compound & space group & theory & computed excess of the optical onset over the energy gap [eV] & direct absorption onset at α = 10 μm⁻¹ [eV] & coefficient of direct absorption for 589 nm light [per μm] & ideal PCE at 0.5 μm absorber thickness (direct transitions only) [%] \\
\hline
TcCoO$_4$Cl & P$\bar{1}$, No. 2 & r2SCAN+U+rVV10 shifted to the HSE06 gap & 0.21 & 3.15 & 0.00 & 9.0 \\
FeSb3(PO4)4 & Pm & r2SCAN+U shifted to the HSE06 gap & 0.31 & 3.69 & 0.73 & 14.4 \\